First-principles data

- bare TiN(100), one impact of a neutral 25 eV H atom, incident along the normal, aimed at a point 0.1 Å from the highest Ti atom, on a line that passes 0.10 Å from Ti 0.2 Å below the top and 0.10 Å from N 2.2 Å below the top, slab at 0 K: r²SCAN molecular dynamics (remark: the pseudopotentials make the closest collision's repulsion too high; one trajectory, not a mean; leaves out the loss to the electrons, which may be larger) greatest depth of the H (below the host's highest atom, negative above it) -0.53 Å, closest approach of the projectile to any N atom 2.03 Å, closest approach of the projectile to any Ti atom 0.72 Å, greatest recoil energy of any of the slab's Ti atoms 1.60 eV, greatest recoil energy of any of the slab's N atoms 0.16 eV
- bare Si0.5Ge0.5(100), with buckled dimers (p(2×2)), one impact of a neutral 5 eV H atom, incident along the normal, aimed at a point 0.1 Å from the highest Si atom, on a line that passes 0.10 Å from Si 0.9 Å below the top and 1.97 Å from Ge 3.1 Å below the top, slab at 0 K: r²SCAN molecular dynamics (remark: one trajectory, not a mean) greatest depth of the H (below the host's highest atom, negative above it) -0.02 Å, closest approach of the projectile to any Ge atom 2.35 Å, closest approach of the projectile to any Si atom 0.95 Å, greatest recoil energy of any of the slab's Si atoms 0.59 eV, greatest recoil energy of any of the slab's Ge atoms 0.04 eV